{"compound": "Ni2In-type F₂Sr", "method": "optB88-vdW", "remark": "doubtful: it includes the strain energy of another functional's geometry", "total energy relative to the CaF₂-type structure [meV atom⁻¹]": 127.6}
{"compound": "orthorhombic CaF₂", "method": "B3PW91", "remark": "doubtful: it includes the strain energy of another functional's geometry", "total energy relative to the CaF₂-type structure [meV atom⁻¹]": 57.03}